Within DFT (PBE), ordered PbZr₀.₅Hf₀.₅O₃ in P4/mmm, no. 123 (under 6 GPa pressure) is found to have a change in volume of -3.419 %.
Within DFT (PBEsol), TaPbSe₂ in P6̄m2, no. 187 (under 1 GPa pressure) is found to have a change in volume of -1.408 %.
Within DFT (PBEsol), Pb2TiSnO6 in P4/mmm (at 8 GPa) is found to have a change in volume of -4.051 %.
Within DFT (PBE), ordered Hf₁.₅Zr₁.₅Al₃C₅ in P3m1, no. 156 (under 5 GPa pressure) is found to have a change in volume of -2.365 %.
Pb₂NiN₂ in I4/mmm, no. 139 (under 12 GPa pressure) was studied in rev-vdW-DF2, where its change in volume equals -15.88 %.
RuCoNiSi6 in I4mm (at 6 GPa) was studied in DFT (r2SCAN), where its change in volume equals -2.941 %.
Within r²SCAN+D3(BJ), ordered WS₀.₇₅SeTe₀.₂₅ in P3m1, no. 156 (under 2 GPa pressure) is found to have a change in volume of -3.708 %.
CdCoO₃ in P4/mmm, no. 123 (under 4 GPa pressure) was studied in DFT (PBEsol), where its change in volume equals -2.197 %.
Within DFT (r2SCAN), MnTiO3 in R3c (at 8 GPa) is found to have a change in volume of -3.973 %.
Within DFT (PBE), La₂ScAlO₆ in P4/mmm, no. 123 (under 2 GPa pressure) is found to have a change in volume of -1.118 %.
defect chalcopyrite zinc indium telluride (under 3 GPa pressure) was studied in DFT (PBEsol), where its change in volume equals -7.787 %.
Within DFT (PBE), MgZn5O6 in R3 (at 4 GPa) is found to have a change in volume of -2.894 %.
Within DFT (PBE), MgGeO3 in R32 (at 4 GPa) is found to have a change in volume of -2.202 %.
Within PBE+D3(BJ), W2SeTe3 in P-3m1 (at 1 GPa) is found to have a change in volume of -1.894 %.
Within DFT (r2SCAN), ordered InTe₀.₅Se₀.₅ in P4/mmm, no. 123 (under 3 GPa pressure) is found to have a change in volume of -5.484 %.
wurtzite lithium chloride (under 1 GPa pressure) was studied in DFT (PBE), where its change in volume equals -3.688 %.
Within DFT (PBE), Al₂GaNP₂ in P3m1, no. 156 (under 3 GPa pressure) is found to have a change in volume of -3.057 %.
HfMoO₅ in I4mm, no. 107 (under 5 GPa pressure) was studied in DFT (PBEsol), where its change in volume equals -3.678 %.
γ-TiAl in P4/mmm (at 3 GPa) was studied in DFT (PBEsol), where its change in volume equals -2.339 %.
Within rev-vdW-DF2, MgGeO₂ in P4mm, no. 99 (under 6 GPa pressure) is found to have a change in volume of -18.18 %.
Hf3Zr2O10 in R-3m (at 4 GPa) was studied in DFT (PBEsol), where its change in volume equals -1.450 %.
Within PBE+D3(BJ), 2H-WSe2 in P63/mmc (at 6 GPa) is found to have a change in volume of -7.891 %.
Cd3SeTe2 in P3m1 (at 3 GPa) was studied in DFT (LDA), where its change in volume equals -5.219 %.
Within DFT (PBEsol), La₂MnAlO₆ in P4/mmm, no. 123 (under 4 GPa pressure) is found to have a change in volume of -1.874 %.